Computed values

1. tetragonal MgScLa₂O (P4/mmm, No. 123): r²SCAN width of the hyperbolic region 0.00 eV, average interband contribution to Im(ε) in the 800–2500 nm range 29
2. AgInGaSn (Pmm2): r²SCAN width of the hyperbolic region 0.00 eV, average interband contribution to Im(ε) in the 800–2500 nm range 64
3. C6HN2OS4 (Fdd2): r2SCAN+rVV10 width of the hyperbolic region 0.06 eV, average interband contribution to Im(ε) in the 800–2500 nm range 0.70
4. orthorhombic In₅PtPdSr (Imm2, No. 44): r²SCAN width of the hyperbolic region 0.00 eV, average interband contribution to Im(ε) in the 800–2500 nm range 41